We ran HSE on tetragonal SrV2F12 (P-4m2) and found that its calculated minimum direct energy gap is 4.90 eV. We ran HSE on K2PH2 (Cm) and found that its calculated VBM–CBM gap is 2.49 eV. When monoclinic HfTa2B6 (C2/m) is calculated with GGA-PBE, the volume is 9.4 Å3/atom. When tetragonal NpPt15Al4 (P4/mmm) is calculated with GGA-PBEsol, the formation enthalpy is -0.65 eV per atom.